First-principles data

Nb5V(110) surface (#12), 6.1 Å film | HSE06 hybrid DFT | near-Fermi-level density of states (DOS, window half-width ≈ 0.2 eV): 0.862 states/eV per atom
orthorhombic LaTiO3 (Pnma), (100) surface, 8.4 Å film | optPBE-vdW | near-Fermi-level density of states (DOS, window half-width ≈ 0.2 eV): 0.527 states/eV per atom
ZrWMoN2 (#9) | TM | near-Fermi-level density of states (DOS, window half-width ≈ 0.2 eV): 0.420 states/eV per atom
V3PN(110) surface (#63), 8.8 Å film | r2SCAN meta-GGA | near-Fermi-level density of states (DOS, window half-width ≈ 0.2 eV): 0.808 states/eV per atom
Ir8Pd(001) surface (#139), 7.7 Å film | DFT (PBEsol) | near-Fermi-level density of states (DOS, window half-width ≈ 0.2 eV): 1.337 states/eV per atom
Ru4IrNiAl4(110) surface (#99), 4.1 Å film | DFT-LDA | near-Fermi-level density of states (DOS, window half-width ≈ 0.2 eV): 1.189 states/eV per atom
Ta4MnSi (P4/mcc), (101) surface, 5.8 Å film | DFT-LDA | near-Fermi-level density of states (DOS, window half-width ≈ 0.2 eV): 1.078 states/eV per atom
MoFePtNi (#119) | AM05 | near-Fermi-level density of states (DOS, window half-width ≈ 0.2 eV): 1.038 states/eV per atom | Fermi velocity averaged over the Fermi surface: 2.641 10⁵ m/s | near-EF spin polarization: -29.66 % | largest single-site spin moment (m_max): 2.119 Bohr magnetons
CeNi2P2 (I4/mmm), (100) surface, 3.9 Å film | r2SCAN meta-GGA | near-Fermi-level density of states (DOS, window half-width ≈ 0.2 eV): 0.655 states/eV per atom | near-EF spin polarization: 39.68 % | largest single-site spin moment (m_max): 1.060 Bohr magnetons
NaSmSe2(11-20) surface (#166), 4.2 Å film | DFT (PBEsol) | near-Fermi-level density of states (DOS, window half-width ≈ 0.2 eV): 2.091 states/eV per atom | near-EF spin polarization: 99.97 % | largest single-site spin moment (m_max): 5.310 Bohr magnetons
Au4In(100) surface (#87), 13.2 Å film | r2SCAN meta-GGA | near-Fermi-level density of states (DOS, window half-width ≈ 0.2 eV): 0.268 states/eV per atom
Ba3Au3Ag2(110) surface (#63), 8.8 Å film | HSE06 hybrid DFT | near-Fermi-level density of states (DOS, window half-width ≈ 0.2 eV): 0.508 states/eV per atom
Ni3CuSn3(010) surface (#8), 4.0 Å film | r2SCAN meta-GGA | near-Fermi-level density of states (DOS, window half-width ≈ 0.2 eV): 0.855 states/eV per atom
Pd2Zn3Al2(001) surface (#12), 12.6 Å film | TASK | near-Fermi-level density of states (DOS, window half-width ≈ 0.2 eV): 0.291 states/eV per atom
Fe3Ni4Ga(100) surface (#139), 8.8 Å film | DFT (PBEsol) | near-Fermi-level density of states (DOS, window half-width ≈ 0.2 eV): 0.816 states/eV per atom | near-EF spin polarization: -53.50 % | largest single-site spin moment (m_max): 2.956 Bohr magnetons
La3RhSe2 (#139) | DFT (PBEsol) | near-Fermi-level density of states (DOS, window half-width ≈ 0.2 eV): 0.782 states/eV per atom | Hill-averaged shear modulus GH: 31.31 GPa | Hill-averaged Young's modulus: 82.00 GPa | c11: 96.34 GPa | c12: 68.56 GPa | c13: 39.13 GPa
Y4AuCu2Zn (#166) | MS-PBEl | near-Fermi-level density of states (DOS, window half-width ≈ 0.2 eV): 0.624 states/eV per atom
ThRuSi3(100) surface (#107), 4.2 Å film | r2SCAN meta-GGA | near-Fermi-level density of states (DOS, window half-width ≈ 0.2 eV): 0.605 states/eV per atom
Co2PtPd (#129) | r2SCAN meta-GGA | near-Fermi-level density of states (DOS, window half-width ≈ 0.2 eV): 0.707 states/eV per atom | near-EF spin polarization: -59.50 % | largest single-site spin moment (m_max): 2.169 Bohr magnetons
V3Al (P4/mmm), (110) surface, 8.6 Å film | DFT-LDA | near-Fermi-level density of states (DOS, window half-width ≈ 0.2 eV): 1.097 states/eV per atom
RhPt4 (R-3m), (0001) surface, 11.2 Å film | r2SCAN meta-GGA | near-Fermi-level density of states (DOS, window half-width ≈ 0.2 eV): 1.810 states/eV per atom
Co4CuGa5 (P4/mmm), (110) surface, 8.0 Å film | DFT (PBEsol) | near-Fermi-level density of states (DOS, window half-width ≈ 0.2 eV): 0.675 states/eV per atom | largest single-site spin moment (m_max): 0.330 Bohr magnetons
Mn2CoAl2B2(100) surface (#65), 7.1 Å film | HSE12s | near-Fermi-level density of states (DOS, window half-width ≈ 0.2 eV): 0.249 states/eV per atom | near-EF spin polarization: 1.93 % | largest single-site spin moment (m_max): 3.911 Bohr magnetons
ScPd5Zn4(110) surface (#123), 4.5 Å film | AM05 | near-Fermi-level density of states (DOS, window half-width ≈ 0.2 eV): 0.471 states/eV per atom